First-principles data

Calculations on a surface Cu atom (bonded to 9 Cu, and to O of the adsorbate; 0.1 Å above the adsorbate-free surface's top heavy atom) beside intact adsorbed POCl3 on bare Cu(111) slab (coverage 1.14 per nm²) with r2SCAN+rVV10 (remark: at best metastable, as a reacted form is lower) yield a minimum bond distance r_min(Cu–Cu) of 2.54 angstrom, a longest Cu–Cu bond length of 2.55 angstrom and a Cu–O(ads) bond length of 2.20 angstrom.